First-principles data

When tetragonal NaHTe (P4/nmm) is calculated with BEEF-vdW (remark: doubtful: it relaxed to a cell whose proportions differ from the given one's by over 8%), the heat of formation is -0.4 eV/atom.